Computed values

When TlNaCu2Se2 (space group P-3m1, no. 164) is calculated with r2SCAN, the calculated band gap is 0.33 eV.